Calculated properties

## P4N6O (Pnnm), (010) surface, slab thickness = 10.3 Å
HISS results
ionization potential (IP): 8.00 eV